Computed values

According to HSE06-D3(BJ)//r2SCAN+rVV10, the etch step (*CH2)2(*O)SiF + H2O(g) → (*CH2)2SiF(OH) + *OH (H2O breaking the Si-O back bond; CH2 in place of two of the site's O neighbours) on OH-terminated SiO2(101) (α-cristobalite, single silanols, 4.9 OH nm⁻²) (lateral cell size: 1.63 nm²) (remark: not checked against measurements) has a pre-reaction adsorption energy (negative = favorable) of -0.65 eV, an energy of reaction (infinitely separated reactants to product) of 0.37 eV and an E(product) − E(separated reactants) at the best site found of 0.32 eV.

According to rev-vdW-DF2, Ru(Me-amd)2(CO)2 adsorbed on Ru(10-15) precovered with 5.9 Al per nm² (1.69 nm² cell, Me-amd: N,N'-dimethylacetamidinate) has a net Bader charge of the adsorbate of -2.08 e, an adsorption-induced work function shift Δφ of -0.95 eV and a wavenumber of the stiffest harmonic adsorbate mode of 3093 1/cm.

According to RPBE, Pt2Si (diplatinum silicide) (space group I4/mmm) ((010)[100] shear loading, all other σ_ij = 0) (remark: the same calculation in r2SCAN missed its lab check; the crystal gives way abruptly) has an ideal shear strength (ISS) taken as the first peak in true stress of 5.64 GPa.

At the HSE06 level, a Hf dopant on an Al site next to an Y dopant on an Al site in α-alumina (charge 0, spin 1/2, about C3 symmetry, nucleus: O with 2 Al at 1.83 to 1.85 Å, 1 Hf at 2.14 Å and 1 Y at 2.28 Å, 2.14 Å from the atom with the most spin, mean of 3 alike) shows a spin-up minus spin-down p occupation in the atom's PAW sphere of 0.011 electrons.

According to r2SCAN, interstitial B at the coincidence interface of Si-terminated NiSi2(111) with O-terminated α-quartz SiO2(0001) (interfacial solute density of one atom per 0.88 nm², 7:4 surface cells in coincidence at 19.1°, SiO2 side strained by 2.4% and 2.4%) (remark: not checked against measurements; an idealized interface, with no sites tried inside the SiO2; the partner has distorted; may depend strongly on the coverage) has an E_seg at the most stable site, relative to a bulk NiSi2 interstitial site (negative = bound) of -3.02 eV.

According to r2SCAN ΔSCF on r2SCAN+rVV10 geometries, a surface Hf atom (bonded to 6 O, and to O of the adsorbate; 3.0 Å below the adsorbate-free surface's top heavy atom) beside the adsorbed product of the step O-AlMe2* + H2O → O-AlMe(OH)* + CH4 (earlier: AlMe3 monomer binds at O-H and loses Me as CH4) on non-crystalline HfO2 carrying 6.7 OH per nm² of surface (coverage 0.84 × 10¹⁴ cm⁻²) (remark: its lab check passed, but had no case like this; one small patch, and a learned potential made the glass; its calibration, in a metal, may not carry over; the product may have lower forms; less sure for a transition metal in a compound) has a Hf 4f7/2 core-level binding energy (CLBE, from the surface's pre-adsorption vacuum level, aligned to one measured peak) of 21.01 eV.

At the PBEsol ΔSCF on r2SCAN geometries level, a S dopant on an As site next to a Si dopant on an As site in GaAs (gallium arsenide) (charge 0, atom: Si with 4 Ga at 2.37 to 2.39 Å, part of the defect) (remark: such values missed their lab check; one k-point can split like atoms by about 0.3 eV; the frozen core may make Si's shifts 10 to 20% too large; less sure, as charge may have moved towards the hole) shows a ΔE_B(Si 2p) relative to Si_Ga (q = +1) of -2.41 eV.

According to rev-vdW-DF2//r2SCAN+rVV10, the reaction Zr* + 4 F* + 2 H2(g) → Zr vacancy + ZrH2F2(g) + 2 HF(g) at a top Zr atom (originally bonded to 6 F) on (-111) crystal plane of beta-phase ZrF4, as a surface (in-plane supercell area: 1.80 nm2) (remark: r2SCAN+rVV10 missed its lab check on which materials etch) has an overall reaction energy, normalized per atom removed of 6.57 eV.

At the r2SCAN level, C at a substitutional site next to N at a substitutional site in Ge (germanium) (at the measured lattice, charge -3, C1 symmetry, local vibrational mode: the 3rd highest of 5, mainly a stretch of Ge-N) shows a fractional contribution of the defect's nitrogen atom to the kinetic energy of the mode of 0.50, a fractional contribution of the defect's carbon atom to the kinetic energy of the mode of 0.35, a fractional contribution to the mode kinetic energy from a Ge neighbour 1.86 Å away from the N of the defect of 0.14 and a displacement angle θ relative to ⟨110⟩ (defect N) of 20 degrees.

According to transition-state theory with Eckart tunneling on PBE0-D3(BJ)//ωB97X-D3(BJ), the gas-phase reaction HfCpCl3 + SiCl(OSiH3)3 → HfCl4 + Si(OSiH3)3(cyclo[CHCHCHCHCH]) (second reactant: a molecular model of a chloride; surface modeled: silica) (remark: not checked against measurements) has a log₁₀ of the second-order rate constant (cm³ molecule⁻¹ s⁻¹) in the infinite-pressure limit at 100 °C of -46.0, a log₁₀ of the second-order rate constant (cm³ molecule⁻¹ s⁻¹) in the infinite-pressure limit at 200 °C of -40.0, a log₁₀ of the second-order rate constant (cm³ molecule⁻¹ s⁻¹) in the infinite-pressure limit at 300 °C of -36.1 and a log₁₀ of the second-order rate constant (cm³ molecule⁻¹ s⁻¹) in the infinite-pressure limit at 400 °C of -33.3.

According to LDA, a rutile TiO2/SiO2 (101) superlattice (3/1 cation-layer stacking, stress-free P21/c structure, axes of ideal rutile, monodomain, clamped-cell response at 0 K) (remark: the same calculation in r2SCAN+rVV10 missed its lab check; undoped rutile TiO2 comes out much too soft) has a minimum eigenvalue of the total (electronic + ionic) dielectric tensor of 70.2, an intermediate principal static dielectric constant of 76.3 and a largest principal zero-frequency dielectric constant of 92.5.

At the r2SCAN level, an isolated 1.13 nm thick (112) slab of NbAs (niobium arsenide) (space group I4_1md) (10 atomic planes, different top and bottom terminations (top: Nb), ordered array of 3.2 N adatoms per nm² on the upper surface) (remark: this method missed its lab check on elements' work functions; magnetic here, unlike the bulk, perhaps spuriously) shows an average work function of the top and bottom surfaces of 4.78 eV.

According to PBEsol ΔSCF on r2SCAN+rVV10 geometries, a C atom (bonded to H, O and 2 C) of intact adsorbed AlMe2(OiPr) on β-Si3N4(0001) with 6.0 OH and 6.0 NH per nm² (coverage 0.67 per nm²) (remark: not checked against measurements; the surface is metastable, as it has a lower form) has a C 1s CLS (zero at C attached to H, O and 2 C in gas-phase Me2AlOiPr) of -0.21 eV.

At the ωB97M-V//r2SCAN+rVV10 level, the ligand transfer F* + Sn(acac)2 → acac* + SnF(acac), which hands acac to the added Zn atom (originally bonded to 5 F) on ZnF2(110) slab with one more ZnF2 unit (in-plane supercell area: 1.65 nm2) (remark: not checked against measurements) shows an energy of the most strongly bound state found relative to the separated reactants of -3.00 eV and an energy of the separated products relative to the most strongly bound state found of 1.88 eV.

At the r2SCAN level, a Fe dopant on a B site in HfB2 (hafnium diboride) (space group P6/mmm) (chemical potentials bounded by the elemental phases or spontaneous vacancy formation, competing compounds not considered) (remark: not checked against measurements; may not be converged with the cell's size) shows a solution energy of Fe under Hf-rich conditions, relative to bulk Fe of 2.74 eV and a solution energy of Fe under B-rich conditions, relative to bulk Fe of 4.34 eV.

At the harmonic transition-state theory on optB88-vdW//rev-vdW-DF2 level, the reaction Co(EtCp)2* → Co(EtCp)* + (EtCp)* on Si-terminated CoSi2(111) precovered with 4.7 I per nm² (periodic surface cell of 1.49 square nanometres) (remark: the same calculation in rev-vdW-DF2 missed its lab check on clean surfaces' barriers; includes a transfer of charge that depends on the cell, and is probably overstated; DFT didn't follow the whole path; may be too fast, as any rise to the separated fragments isn't counted) shows a base-10 logarithm of the forward reaction rate constant in s⁻¹ at 200 °C of -11.2, a base-10 logarithm of the forward reaction rate constant in s⁻¹ at 300 °C of -6.9 and a base-10 logarithm of the forward reaction rate constant in s⁻¹ at 400 °C of -3.8.

According to RPBE//r2SCAN+rVV10, the ligand transfer F* + Al(C2H5)3 → C2H5* + AlF(C2H5)2, which hands C2H5 to a top Ga atom (originally bonded to 3 F and 2 O) on fluorinated β-Ga2O3(010) with 11.6 F/nm² (in-plane supercell area: 1.37 nm2) (remark: not checked against measurements; the surface is metastable, as it has a lower form) has an energy of the most strongly bound state found relative to the separated reactants of -2.21 eV and an energy of the separated products relative to the most strongly bound state found of 0.70 eV.

At the r2SCAN+rVV10//rev-vdW-DF2 level, atomic H on MeCp/Rh(211) (1.7 MeCp per nm²) (periodic surface cell of 1.78 square nanometres) (remark: the same calculation in rev-vdW-DF2 missed its lab check on clean surfaces; the layer has a lower arrangement that the search missed; the slab's lower magnetic state isn't used; the clean surface's cell may differ in width) shows a ΔE_ads relative to the clean surface (positive = weaker adsorption) of -0.04 eV.

At the optB88-vdW//rev-vdW-DF2 level, the reaction Pt(acac)* + O* → Pt* + CH3C(O)2CHC(CH3)O* on Pt(111) (acac: acetylacetonate) (remark: this method puts whole depositions too far uphill) shows a Δ_rE for separately adsorbed species of 0.91 eV.

According to r2SCAN molecular dynamics, a lattice Al atom given an initial recoil energy in AlF3 (aluminum fluoride) (176-atom α-AlF3 supercell at 0 K, 6-fold F-coordinated recoil atom, v ∥ [0.3 0.7 -1 0.59], 9° to the nearest bond, b = 0.3 Å for the F atom 1.8 Å ahead, one trajectory, T_recoil = 67.5 eV) has a PKA kinetic energy at t = 3.59 fs of 47.17 eV, a PKA kinetic energy at t = 5.23 fs of 18.85 eV, a PKA kinetic energy at t = 7.05 fs of 8.09 eV, a PKA kinetic energy at t = 10.76 fs of 6.12 eV, a PKA kinetic energy at t = 15.86 fs of 5.18 eV and a PKA kinetic energy at t = 24.25 fs of 4.13 eV.

At the harmonic transition-state theory on optB88-vdW//rev-vdW-DF2 level, the reaction Ti(cyclo[CCHCHCHCH])(Cp)* → Ti(Cp)* + cyclo[CCHCHCHCH]* on N/Ti-terminated TiN(100) (remark: the same calculation in rev-vdW-DF2 missed its lab check on barriers) shows a base-10 logarithm of the forward reaction rate constant in s⁻¹ at 200 °C of -2.9, a base-10 logarithm of the forward reaction rate constant in s⁻¹ at 300 °C of 0.0, a base-10 logarithm of the forward reaction rate constant in s⁻¹ at 400 °C of 2.1 and a lg(k_rev/s⁻¹) at 300 °C, site-normalised, unit coverages of 12.5.

At the r2SCAN+rVV10 level, (Mg, Si)-codoped w-Al0.75Sc0.25N with Mg on 8.33% and Si on 8.33% of cation sites (zero stress, single Al28Sc12Si4Mg4N48 SQS, lowest-energy unconstrained switching path found, 48 f.u. reversed) shows an average volume per cation in the transition-state structure of 22.59 Å³, a saddle-point c/a ratio of 1.496 and a calculated band-gap energy (at the transition state) of 2.88 eV.

At the HSE06-D3(BJ) on r2SCAN+rVV10 geometries level, a bilayer of α-In2Se3-type In2S3 (fourfold side up) on α-In2Se3-type In2S3 (fourfold side down) in AbBcA BaCcB stacking (under a vertical pressure of 2 GPa, sites lettered from the bottom, anions in capitals) (remark: not checked against measurements; a layer's own planes slip at some shifts, so it may keep its form only by symmetry) shows an electrostatic potential difference (vacuum above minus vacuum below) of -8.2 mV.

According to rev-vdW-DF2, isolated In_ad on H:Si(100)-(2×1) (one Si–H bond per dimer atom) (remark: the same calculation in r2SCAN+rVV10 missed its lab check on barriers) has an E_d (hopping, easiest direction) of 0.289 eV and an activation energy for adatom hopping in the second easiest direction of 0.345 eV.